Formula	Space group	Case	Functional	Remark	Result
aluminum nitride	-	Hf-on-Al substitution paired with a Li-on-Al substitution, charge +1, spin 1, about Cs symmetry, nucleus: N with 3 Al at 1.89 to 1.91 Å and 1 Li at 2.14 Å, with the most spin, mean of 2 alike	hybrid DFT (HSE06)	-	a_iso(¹⁴N) 9.83 MHz; ¹⁴N dipolar HFCC A_dip (A∥ = A_iso + 2A_dip) 17.8 MHz; ¹⁴N nuclear quadrupole coupling constant 5.70 MHz; EFG asymmetry (Vxx − Vyy)/Vzz 0.01; spin density integrated over the atom's Voronoi cell 0.762 electrons; PAW-sphere s spin population of the atom 0.017 electrons
β-Si3N4	P63/m	interstitial Rh, charge -2, spin 1/2, about C3h symmetry, nucleus: N with 3 Si at 1.73 to 1.78 Å and 1 Rh at 2.55 Å, 2.55 Å from the atom with the most spin, mean of 3 alike	PBEsol on HSE06 geometries	this charge is never the stable one	a_iso(¹⁴N) 14.3 MHz; ¹⁴N dipolar HFCC A_dip (A∥ = A_iso + 2A_dip) 2.66 MHz; ¹⁴N nuclear quadrupole coupling constant -1.45 MHz; spin density integrated over the atom's Voronoi cell 0.055 electrons
sinoite (disilicon dinitride oxide)	-	Cr-on-Si substitution, charge -2, spin 2, about C1 symmetry, nucleus: N with 2 Si at 1.65 Å and 1 Cr at 2.02 Å, 2.02 Å from the atom with the most spin	r2SCAN on HSE06 geometries	in a test radical the isotropic part was over 25% off the all-electron value	a_iso(¹⁴N) -2.52 MHz; ¹⁴N dipolar HFCC A_dip (A∥ = A_iso + 2A_dip) 0.24 MHz